Simulation summary

When CeRhBi (Pnma, no. 62) is calculated with r²SCAN, the net magnetization is 0.00 μB per atom.

When palladium thiophosphate (P-3m1, no. 164) is calculated with r2SCAN+rVV10, the net magnetization is 0.00 μB per atom.